DFT results

(110) surface of silicon with every outermost atom terminated by a single hydrogen atom, etch step F2(g) → F (on a further H) + F (on the site's own Si), with the surface's Si-Si (the named bond) and Si-H parted, which frees HF, with the surface's Si-Si formed (the first reaction of F2 near the Si-Si back bond of (*Si)(*SiH)2SiF), periodic slab with a lateral area of 1.25 nm² / RPBE//r2SCAN+rVV10 (remark: not checked against measurements) / ΔE_rxn from isolated reactants to product -5.55 eV
the reaction AlF* + H* → Al* + HF* on Al-terminated Ni2Al3(10-11) / RPBE//rev-vdW-DF2 (remark: this method puts whole depositions too far uphill) / reaction energy E_rxn, non-interacting separate adsorbates 2.03 eV
reaction Mo((CH3)3CN)2(N(CH3)2)2* → Mo(CH3C(CH2)(CH3)N)((CH3)3CN)(N(CH3)2)2* + H* on Si-terminated Mo5Si3(110) / r2SCAN+rVV10//rev-vdW-DF2 (remark: this method puts whole depositions too far uphill) / reaction energy E_rxn, non-interacting separate adsorbates -0.46 eV
amorphous Ta2O5, reaction Ta-O + HCl → Ta-Cl + H-O of one molecule with one Ta-O bond, at one 1.93 Å bond picked as typical, with the attacked Ta bonded to 5 O, and the leaving O to 2 Ta at an angle of 135° to the bond / r2SCAN on r2SCAN+rVV10 geometries (remark: the same calculation in r2SCAN+rVV10 missed its lab check on reaction energies; a learned potential made the glass; other bonds change too; the search is unsure in glasses with a metal; the molecule falls apart with no barrier; the attacked bond doesn't fully break) / E(product) − E(empty glass) − E(free molecule) 1.59 eV
formation of cyclo[CCCH2CHCCHCH2CH]* and H* from cyclo[CCHCH2CHCCHCH2CH]* on the Pt(111) facet / RPBE//rev-vdW-DF2 (remark: not checked against measurements) / reaction energy E_rxn, non-interacting separate adsorbates 0.33 eV
Al(N(CH3)2)(acac)* → Al(N(CH3)2)* + acac* on Al/Ru-terminated RuAl(110), acac: acetylacetonate / rev-vdW-DF2 (remark: this method puts whole depositions too far uphill) / reaction energy E_rxn, non-interacting separate adsorbates 0.65 eV
reaction Rh(C2H4)2(Cp)* → Rh(C2H4)2* + (Cp)* on Rh(100) / RPBE//rev-vdW-DF2 (remark: this method puts whole depositions too far uphill; an adsorbate's ring lies on the surface, and has nearly left its metal) / reaction energy E_rxn, non-interacting separate adsorbates -1.47 eV
reaction SiH3CH3* → CH3* + SiH3* on Si-terminated tetragonal WSi2(112) precovered with 4.8 CH3 per nm², simulation cell of 1.24 nm² in the surface plane / RPBE//rev-vdW-DF2 (remark: not checked against measurements) / reaction energy E_rxn, non-interacting separate adsorbates 1.69 eV
β-Si3N4(0001) with 6.0 × 10^14 cm⁻² NH2 and 6.0 × 10^14 cm⁻² NH, etch step (*N)2Si(OH)2 + H3PO4(g) → (*N)Si(OH)2(OPO(OH)2)···*NH (H3PO4 adding across the Si-N back bond; once the site has reacted with 1 H2O; the site also has a dative bond to *NH2), lateral cell area of 1.50 nm² / r2SCAN+rVV10 (remark: not checked against measurements; other bonds change too) / energy of reaction at the most stable site found, referenced to the separated reactants -2.11 eV
*Al(C2H5)2F → *Al(C2H5)F + *C2H5 on the Al-terminated (100) facet of NiAl / RPBE//rev-vdW-DF2 (remark: this method puts whole depositions too far uphill) / reaction energy E_rxn, non-interacting separate adsorbates -0.74 eV
reaction SiH3Br* → SiH3* + Br* on Si-terminated ZrSi2(021) (axes c < a < b) / optB88-vdW//rev-vdW-DF2 (remark: not checked against measurements) / reaction energy E_rxn, non-interacting separate adsorbates -1.60 eV
the reaction Ti(N(CH3)2)2Cl2* + Si* → Ti(N(CH3)2)2Cl* + SiCl* on Si/Ti-terminated Ti5Si3(0001) / rev-vdW-DF2 (remark: this method puts whole depositions too far uphill; the program warned about an electronic state) / reaction energy E_rxn, non-interacting separate adsorbates 0.08 eV